{"compound": "orthorhombic GaCu2CaGe(010) surface", "space_group": "Imm2", "system": "12.2-Å-thick slab", "method": "r2SCAN", "mean distance to the closest neighbouring atom [angstrom]": 2.520, "vertical distance between the film's topmost and bottommost nuclei [angstrom]": 10.46, "smallest interatomic separation [angstrom]": 2.345}
{"compound": "tetragonal Ni4YbAs2(001) surface", "space_group": "P42/mnm", "system": "9.2-Å-thick slab", "method": "r2SCAN", "mean distance to the closest neighbouring atom [angstrom]": 2.396, "vertical distance between the film's topmost and bottommost nuclei [angstrom]": 7.657, "smallest interatomic separation [angstrom]": 2.263}
{"compound": "monoclinic HgCdBeTe3(010) surface", "space_group": "Cm", "system": "8.7-Å-thick slab", "method": "HSE06", "mean distance to the closest neighbouring atom [angstrom]": 2.536, "vertical distance between the film's topmost and bottommost nuclei [angstrom]": 7.111, "smallest interatomic separation [angstrom]": 2.373}
{"compound": "Rh8Ru", "system": "(100) surface slab, slab thickness ca. 8 Å, Miller indices {110} in the underlying cubic lattice, Ni substitution at the outermost Rh positions", "method": "PBEsol", "mean distance to the closest neighbouring atom [angstrom]": 2.469, "geometric thickness (center to center of the outermost atoms) [angstrom]": 6.201, "nearest-neighbour separation between a substitutional atom and the host film [angstrom]": 2.425}
{"compound": "Y2Zr2N3", "space_group": "C2/m", "system": "(001) surface, 16.6 Å film", "method": "r2SCAN", "mean distance to the closest neighbouring atom [angstrom]": 2.245, "vertical distance between the film's topmost and bottommost nuclei [angstrom]": 14.79, "smallest interatomic separation [angstrom]": 2.069}
{"compound": "rhombohedral Sn4Ni3(10-11) surface", "space_group": "R-3m", "system": "10.5-Å-thick slab", "method": "r2SCAN", "mean distance to the closest neighbouring atom [angstrom]": 2.556, "vertical distance between the film's topmost and bottommost nuclei [angstrom]": 8.953, "smallest interatomic separation [angstrom]": 2.503}
{"compound": "hexagonal Rh3Cr(0001) surface", "space_group": "P63/mmc", "system": "8.4-Å-thick slab", "method": "r2SCAN", "remark": "doubtful", "mean distance to the closest neighbouring atom [angstrom]": 2.623, "vertical distance between the film's topmost and bottommost nuclei [angstrom]": 6.402, "smallest interatomic separation [angstrom]": 2.612}
{"compound": "rhombohedral Zn3Mg2S3Te2(11-20) surface", "space_group": "R3m", "system": "8.2-Å-thick slab", "method": "HSE06", "mean distance to the closest neighbouring atom [angstrom]": 2.380, "vertical distance between the film's topmost and bottommost nuclei [angstrom]": 7.142, "smallest interatomic separation [angstrom]": 2.255}
{"compound": "tetragonal SnAu8(100) surface", "space_group": "I4/mmm", "system": "8.8-Å-thick slab", "method": "PBEsol", "mean distance to the closest neighbouring atom [angstrom]": 2.781, "vertical distance between the film's topmost and bottommost nuclei [angstrom]": 7.095, "smallest interatomic separation [angstrom]": 2.760}
{"compound": "monoclinic In2Cu2MgS5(010) surface", "space_group": "Cm", "system": "3.9-Å-thick slab", "method": "r2SCAN", "mean distance to the closest neighbouring atom [angstrom]": 2.286, "vertical distance between the film's topmost and bottommost nuclei [angstrom]": 3.456, "smallest interatomic separation [angstrom]": 2.229}
{"compound": "tetragonal Mo5Nb4Ti(110) surface", "space_group": "P4/mmm", "system": "4.5-Å-thick slab", "method": "r2SCAN", "mean distance to the closest neighbouring atom [angstrom]": 2.623, "vertical distance between the film's topmost and bottommost nuclei [angstrom]": 2.147, "smallest interatomic separation [angstrom]": 2.597}
{"compound": "orthorhombic Al3ZnTi2(100) surface", "space_group": "Cmmm", "system": "5.8-Å-thick slab", "method": "r2SCAN", "mean distance to the closest neighbouring atom [angstrom]": 2.723, "vertical distance between the film's topmost and bottommost nuclei [angstrom]": 3.966, "smallest interatomic separation [angstrom]": 2.704}